methyl-terminated amorphous SiO<sub>2</sub> with residual OH (2.8 Si-CH<sub>3</sub> and 1.4 OH per nm²), a model of SiOCH, reaction O-H* + Ru(EtCp)2 → O-Ru(EtCp)* + EtCpH (Ru(EtCp)2 = bis(ethylcyclopentadienyl)ruthenium) at a full inhibitor layer of bis(dimethylamino)dimethylsilane (bound by SiMe2(NMe2)2 + H* → SiC4H12N* + C2H7N; 0.7 per nm²), A = 1.45 nm², P = 10 Pa / transition-state theory on r2SCAN+rVV10 (remark: not checked against measurements; an unconfirmed saddle; one patch of a glass that a learned potential made; the slab may have a lower form; with estimated vibrations) / Arrhenius activation energy of the reaction from the adsorbed state (250 °C) 2.33 eV / log10 of the prefactor of the reaction from the adsorbed state in s⁻¹ (250 °C) 13.2 / log10 of the rate constant of the reaction from the adsorbed state in s⁻¹ (250 °C) -9.3 / log10 of the reverse rate constant in s⁻¹ (250 °C) 7.7 / log10 of the reaction probability per collision (250 °C) -22.7